Computed values

At the RPBE//rev-vdW-DF2 level, SiH2I2 on the Si/Ti-terminated (0001) surface of Ti5Si3 (remark: the same calculation in rev-vdW-DF2 missed its lab check on binding energies; the program warned about an electronic state; an adsorbate has partly split; some starts fell apart, so it may be short-lived) shows a harmonic free energy of adsorption at 10 Pa (200 °C) of -0.54 eV, a harmonic free energy of adsorption at 10 Pa (300 °C) of -0.27 eV and a harmonic free energy of adsorption at 10 Pa (400 °C) of -0.01 eV.

According to rev-vdW-DF2, AlHF2 on the Al/Ru-terminated (110) surface of RuAl (remark: this method missed its lab check on binding energies) has a harmonic free energy of adsorption at 10 Pa (200 °C) of -1.43 eV, a harmonic free energy of adsorption at 10 Pa (300 °C) of -1.17 eV and a harmonic free energy of adsorption at 10 Pa (400 °C) of -0.92 eV.

According to RPBE//rev-vdW-DF2, Al(acac)I2* on Al-terminated Ni2Al3(10-11) (acac: acetylacetonate) (remark: the same calculation in rev-vdW-DF2 missed its lab check on binding energies; some starts fell apart, so it may be short-lived) has a harmonic free energy of adsorption at 10 Pa (200 °C) of 0.65 eV, a harmonic free energy of adsorption at 10 Pa (300 °C) of 0.98 eV and a harmonic free energy of adsorption at 10 Pa (400 °C) of 1.31 eV.

According to optB88-vdW//rev-vdW-DF2, NO adsorbed on Al/Cu-terminated η2-CuAl(001) (axes b < c < a) (remark: the same calculation in rev-vdW-DF2 missed its lab check on binding energies) has a harmonic free energy of adsorption at 10 Pa (200 °C) of -1.54 eV, a harmonic free energy of adsorption at 10 Pa (300 °C) of -1.28 eV and a harmonic free energy of adsorption at 10 Pa (400 °C) of -1.02 eV.

According to optB88-vdW//rev-vdW-DF2, Zr(N(CH3)2)3Cp adsorbed on Si-terminated ZrSi2(021) (axes c < a < b) (remark: the same calculation in rev-vdW-DF2 missed its lab check on binding energies) has a harmonic free energy of adsorption at 10 Pa (200 °C) of 0.19 eV, a harmonic free energy of adsorption at 10 Pa (300 °C) of 0.53 eV and a harmonic free energy of adsorption at 10 Pa (400 °C) of 0.86 eV.

At the rev-vdW-DF2 level, Mo(N(CH3)2)4 adsorbed on Si-terminated tetragonal MoSi2(112) (remark: this method missed its lab check on binding energies; some starts fell apart, so it may be short-lived) shows a harmonic free energy of adsorption at 10 Pa (200 °C) of -1.16 eV, a harmonic free energy of adsorption at 10 Pa (300 °C) of -0.77 eV and a harmonic free energy of adsorption at 10 Pa (400 °C) of -0.38 eV.

At the r²SCAN+rVV10//rev-vdW-DF2 level, AlCl2F adsorbed on Al-terminated D023-ZrAl3(110) (remark: the same calculation in rev-vdW-DF2 missed its lab check on binding energies) shows a harmonic free energy of adsorption at 10 Pa (200 °C) of -1.16 eV, a harmonic free energy of adsorption at 10 Pa (300 °C) of -0.90 eV and a harmonic free energy of adsorption at 10 Pa (400 °C) of -0.64 eV.

According to optB88-vdW//rev-vdW-DF2, AlCp adsorbed on Al/Cu-terminated θ-CuAl2(101) (remark: the same calculation in rev-vdW-DF2 missed its lab check on binding energies) has a harmonic free energy of adsorption at 10 Pa (200 °C) of -0.37 eV, a harmonic free energy of adsorption at 10 Pa (300 °C) of -0.13 eV and a harmonic free energy of adsorption at 10 Pa (400 °C) of 0.10 eV.

At the RPBE//rev-vdW-DF2 level, PF3_ads on rhodium (100) (remark: the same calculation in rev-vdW-DF2 missed its lab check on binding energies) shows a harmonic free energy of adsorption at 10 Pa (200 °C) of 0.00 eV, a harmonic free energy of adsorption at 10 Pa (300 °C) of 0.25 eV and a harmonic free energy of adsorption at 10 Pa (400 °C) of 0.49 eV.

According to RPBE//rev-vdW-DF2, CH3OH surface species on a NiAl(100) slab with aluminum termination (remark: the same calculation in rev-vdW-DF2 missed its lab check on binding energies) has a harmonic free energy of adsorption at 10 Pa (200 °C) of 0.67 eV, a harmonic free energy of adsorption at 10 Pa (300 °C) of 0.91 eV and a harmonic free energy of adsorption at 10 Pa (400 °C) of 1.14 eV.

According to rev-vdW-DF2, Al(CH3CH(CH2)CH3)2(Me-amd)* on Al–Rh-terminated RhAl(110) (Me-amd: N,N'-dimethylacetamidinate) (remark: this method missed its lab check on binding energies) has a harmonic free energy of adsorption at 10 Pa (300 °C) of 0.03 eV and a harmonic free energy of adsorption at 10 Pa (400 °C) of 0.39 eV.

At the RPBE//rev-vdW-DF2 level, the Si-terminated HfSi(210) slab with HfF4 adsorbed (bulk axes b < c < a) (remark: the same calculation in rev-vdW-DF2 missed its lab check on binding energies) shows a harmonic free energy of adsorption at 10 Pa (200 °C) of 0.29 eV, a harmonic free energy of adsorption at 10 Pa (300 °C) of 0.56 eV and a harmonic free energy of adsorption at 10 Pa (400 °C) of 0.83 eV.